Task: estimate the r²SCAN result for monoclinic IrLiNa2O4 in P2/m.
Answer: max. phonon frequency 714 cm-1, highest zone-center longitudinal optical phonon frequency 714 cm-1, centroid of the phonon DOS 345 cm-1, Debye temperature from the mean phonon frequency 662 K, largest gap in the vibrational density of states (VDOS) 0 cm-1 and zero-point vibrational energy 64.1 meV atom⁻¹

Q: What does r²SCAN give for monoclinic KAuI4O12 in C2 (at a temperature of 300 K)?
A: The upper cut-off frequency enclosing 50% of the integrated spectral thermal conductivity κ(ω) is 29 cm-1 and the upper cut-off frequency enclosing 90% of the integrated spectral thermal conductivity κ(ω) is 241 cm-1.

Q: What does r²SCAN give for monoclinic Al2GaN3 in Cm?
A: The max. phonon frequency is 871 cm-1, the highest zone-center longitudinal optical phonon frequency is 871 cm-1, the centroid of the phonon DOS is 494 cm-1, the Debye temperature from the mean phonon frequency is 947 K, the largest gap in the vibrational density of states (VDOS) is 30 cm-1 and the zero-point vibrational energy is 91.8 meV atom⁻¹.

Task: estimate the r²SCAN result for orthorhombic CrMg2SrN4 in Pmn2_1 (remark: signs depend on the cell's orientation).
Answer: piezoelectric coefficient d15 1.2 pC/N, piezoelectric coefficient d24 23.1 pC/N, piezoelectric coefficient d31 8.6 pC/N, piezoelectric coefficient d32 -4.0 pC/N and piezoelectric coefficient d33 -6.2 pC/N

Task: estimate the r²SCAN+U+rVV10 result for trigonal Ti3SeCl7 in P3 (at a temperature of 300 K).
Answer: upper cut-off frequency enclosing 50% of the integrated spectral thermal conductivity κ(ω) 44 cm-1 and upper cut-off frequency enclosing 90% of the integrated spectral thermal conductivity κ(ω) 95 cm-1

Q: What does r²SCAN+U and HSE06 give for monoclinic WFe2Sr3O9 in C2/m?
A: The low-frequency dielectric constant is 37.9.

Q: What does r²SCAN give for tetragonal praseodymium oxide bromide in P4/nmm (remark: without LO-TO splitting)?
A: The highest phonon wavenumber at q = 0 (without LO–TO splitting) is 477 cm-1.

Q: What does r²SCAN give for Rb2Pt(IO3)6 in R-3?
A: The root mean square atomic displacement (Rb, ∥ c, 298 K) is 0.134 Å, the root-mean-square displacement of rubidium perpendicular to the c axis at 298 K is 0.126 Å, the root mean square atomic displacement (Pt, ∥ c, 298 K) is 0.090 Å, the root-mean-square displacement of platinum perpendicular to the c axis at 298 K is 0.078 Å, the root mean square atomic displacement (I, ∥ c, 298 K) is 0.099 Å and the root-mean-square displacement of iodine perpendicular to the c axis at 298 K is 0.092 Å.